First-principles data

Within r2SCAN, a W-for-Ga substitution in InGaZnO4 [P2/m] (Ga and Zn ordered in rows, charge +3, atom: Ga with 4 O at 1.83 to 1.93 Å, 3.3 Å from the defect) is found to have a Bader charge of Ga (ground state) of 1.90 e and a change in the Bader charge of Ga (from the perfect crystal) of -0.03 e.
Within r2SCAN, a N monovacancy in wurtzite GaN (charge +3) is found to have a Bader charge of Ga (mean over 2 atoms 2.3 Å from the defect's centre) of 1.49 e, a Bader charge of Ga (mean over 2 atoms 2.4 Å from the defect's centre) of 1.50 e and a Bader charge of N (mean over 12 atoms 3.2 Å from the defect's centre) of -1.58 e.